First-principles data

crystal & symmetry & system & method & result \\
\hline
ordered Rb$_{0.5}$Li$_{0.5}$Au & P4/mmm, no. 123 & at p = 2 GPa & PBE+D3(BJ) & N(E) within ~0.2 eV of E$_{F}$ 0.216 states/eV per atom \\
ordered AlP$_{0.5}$As$_{0.5}$ & R3m, no. 160 & under biaxial strain of +1.2% in the (0001) plane & PBEsol & V/N 22.0 Å^3/atom \\